First-principles data

Compound; Space group; Method; G_VRH [GPa]; Modulus of elasticity (Hill average) [GPa]; Elastic tensor component C11 [GPa]; Elastic tensor component C12 [GPa]; Elastic tensor component C44 [GPa]
cubic Cs2HfF6; Fm-3m; PBEsol; 5.24; 14.02; 21.69; 10.58; 5.05